Calculated properties

Task: estimate the SCAN result for arsenic replacing sulfur (site 1 of 6) in TaMo3S6Se2 (space group Pm, No. 6) (16.7% As-doped).
Answer: DOS near EF (about ±0.4 eV) 0.335 states/eV per atom

Task: estimate the DFT (PBE) result for Sr2CoMnO5 (space group P4/mmm, No. 123).
Answer: ΔEf -2.07 eV per atom

Q: What does DFT (PBEsol) give for the (010) surface of Hf3P2 (space group Pnma) (5.3 Å film)?
A: The DOS near EF (about ±0.2 eV) is 0.865 states/eV per atom.

Task: estimate the DFT (r2SCAN) result for Co3Ru (space group P6_3/mmc, No. 194).
Answer: DOS near EF (about ±0.2 eV) 1.168 states/eV per atom, spin polarization near EF -16.07 % and largest single-site spin moment (m_max) 1.665 Bohr magnetons